With DFT (PBE), we obtain for substitutional Ir on the Pt site in half-Heusler TiPtGe (1 in 8) a unit cell dimension a of 5.985 Å, an average distance from the impurity site to the 8 nearest atoms of 2.565 Å and a ΔV_atom/V_atom of -0.087 %.
Calculations on Bi substituting for Nb (3-fold site) in Ta2NbN3 (P3) (1 in 6) with DFT (PBEsol) yield a unit cell dimension a of 5.234 Å, a c lattice constant of 5.777 Å, an average distance from the impurity site to the 3 nearest atoms of 2.277 Å and a ΔV_atom/V_atom of 1.748 %.
Calculations on cinnabar-type mercuric telluride with DFT (PBEsol) yield a unit cell dimension a of 4.511 Å and a c lattice constant of 10.18 Å.
Calculations on Al5PAs3Sb (Cm) with r2SCAN meta-GGA yield a unit cell dimension a of 21.07 Å, a unit-cell parameter b of 4.053 Å, a c lattice constant of 5.730 Å, a ρ of 3.613 g cm⁻³, a ⟨d_NN⟩ of 2.446 Å and a conventional unit-cell parameter β of 105.8 °.
With DFT (PBEsol), we obtain for tetragonal perovskite PTO a unit cell dimension a of 3.875 Å, a c lattice constant of 4.190 Å, a ρ of 7.997 g cm⁻³, a ⟨d_NN⟩ of 1.999 Å and an average distance from Ti to its 5 nearest neighbors of 1.929 Å. Measurements on it find a = 3.889 Å (macedonite, tetragonal) and a density of 7.9 g/cm³ (single crystal).
With DFT (PBE), we obtain for substitutional B on the C site (site 1 of 7) in 21R-silicon carbide (14.3% B) a unit cell dimension a of 3.103 Å, a c lattice constant of 54.39 Å, an average distance from the impurity site to the 4 nearest atoms of 2.016 Å and a ΔV_atom/V_atom of 2.875 %.
Calculations on ordered W₀.₅Mo₀.₅S₁.₂₅Se₀.₇₅ (P3m1) with PBE+D3(BJ) yield a unit cell dimension a of 3.197 Å and a c lattice constant of 24.65 Å.
With DFT-LDA, we obtain for rock-salt HfC (Fm-3m) a unit cell dimension a of 4.579 Å, a ρ of 13.18 g cm⁻³, a ⟨d_NN⟩ of 2.289 Å and a shortest interatomic distance of 2.289 Å. In the lab, HfC (Fm-3m) shows a = 4.643 Å (NaCl type) and a density of 12.67 g/cm³ (fcc).
With r2SCAN meta-GGA, we obtain for substitutional Sb on the Sn site in Sr₃Sn₂O₇ (Cmcm) (1 in 4) a unit cell dimension a of 20.67 Å, a unit-cell parameter b of 5.850 Å, a c lattice constant of 5.766 Å, an average distance from the impurity site to the 6 nearest atoms of 2.053 Å and a ΔV_atom/V_atom of 1.740 %.
Calculations on MnAlO3 (P-1) with r2SCAN meta-GGA yield a unit cell dimension a of 4.778 Å, a unit-cell parameter b of 4.908 Å and a c lattice constant of 5.160 Å.
Calculations on P substituting for S (site 2 of 3) in Hf4S7Se (P3m1) (1 in 21) with PBE+D3(BJ) yield a unit cell dimension a of 7.241 Å, a c lattice constant of 5.745 Å, an average distance from the impurity site to the 3 nearest atoms of 2.530 Å and a ΔV_atom/V_atom of -1.306 %.
With DFT (PBEsol), we obtain for WNi (P4/mmm) a unit cell dimension a of 2.652 Å and a c lattice constant of 3.688 Å.